Calculated properties

| compound | symmetry | system | theory | remark | result |
|---|---|---|---|---|---|
| SeTeTi | P3m1 | - | r²SCAN+D4 | - | energy of formation -1.08 eV per atom |
| In in the Si(001) surface at a strain of −3.7% and As chemical potential Δμ = −0.12 eV | - | - | r²SCAN | - | surface energy 0.470 J/m²; clearing potential -0.965 eV; mean surface stress 1.69 N/m; distance to a phase boundary 0.85 eV; segregation energy -0.928 eV |
| Y2Hf4W9Re3 | P-3m1 | (0001) surface | PBE | - | surface energy 2.24 J/m² |
| GeO2Sn | P21 | - | vdW-DF3-opt2 | - | energy of formation -1.37 eV per atom |
| AlGd2Ni2 | Immm | - | r²SCAN | - | volume 18.9 Å³ per atom |
| Mg2Zr | P63/mmc | - | r²SCAN | - | theoretical band gap 0.00 eV |
| GaAs with 10^19.15 beryllium dopant atoms per cubic centimetre, synthesized at 1000 °C with the anion share set to 0.3 | - | - | VASP (PBEsol with hybrid band edges) | in holes, at the solubility limit | log10 of the doping limit per cm³ 20.03 |
| Cu2Te3Zr | C2/m | - | r²SCAN+rVV10 | - | net moment 0.00 μB per atom |
| AsF6Li | R-3 | - | r²SCAN+rVV10 | - | volume 11.0 Å³ per atom |
| InP with 1×10¹³ cm⁻³ Mg at +0.39% strain | - | - | VASP (r²SCAN) | the next with an even envelope | splitting to the next level 17.8 meV |
| Si4Ti3WY4 | P-42m | non-spin-polarized | r²SCAN | - | energy of formation -0.67 eV per atom |
| Heusler AlHfPd2 | Fm-3m | (110) surface | RPBE | - | adsorption energy of C by RPBE 1.56 eV |